Within DD-r2SCAN, the vacancy–Lu complex (V(O)–Lu(Hf)) in monoclinic HfO₂ (3-coordinate O site, mean O–Hf bond length 2.08 Å, spin-only moments 0 μB (charge -1) and 1 μB (charge -2)) (remark: the pair isn't bound at some charges; such values missed their lab check) is found to have an E_opt (vertical), electron photoionization to the conduction band from charge -2 of 1.35 eV.